r2SCAN+rVV10 run on hydroxylated α-cristobalite SiO₂(101) with 4.9 single silanols per nm², etch step (*O)SiF3 + HF(g) → *OH + SiF4(g) (HF breaking the last Si-O back bond, with a neighbouring group of the surface as the proton's relay; once the site has reacted with 2 HF), 1.63 nm² cell (remark: not checked against measurements) finished: adsorption energy before reaction (negative if bound) = -0.72 eV, net reaction energy including product desorption, relative to the separated reactants = -0.14 eV, reaction energy ΔE = E(separated products) − E(separated reactants), best site found = -0.20 eV, ΔE from separated reactants to adsorbed products, prior to desorption = -0.53 eV, reaction energy of the product desorption step = 0.38 eV
HSE06 on r2SCAN geometries run on a-InGaZnO₄ cooled at a rate of 3 × 10¹² K/s, H atom (neighbours Zn at 1.69 Å (which has 3 O), Zn at 1.87 Å (4 O), In at 2.18 Å (5 O); nearest O at 2.42 and 2.58 Å) at interstitial H (charge -1; as H on metal; nearest metals Zn at 1.7 Å, Zn at 1.9 Å, In at 2.2 Å, Ga at 2.7 Å and Ga at 3.1 Å) (remark: such values missed their lab check, which had only other elements; a learned potential made the glass; usually not the lowest form at this charge; includes a lasting rearrangement of the glass) finished: C_Q (e²qQ/h) of ²H = 0.042 MHz, η_Q = 0.77
r2SCAN+rVV10//rev-vdW-DF2 run on Ru(cod)(CO)2 adsorbed on Ru(0001), cod: 1,5-cyclooctadiene (remark: the same calculation in rev-vdW-DF2 missed its lab check) finished: reaction energy to form it from solid ruthenium and gaseous CH₄, H₂O and H₂ = 9.61 eV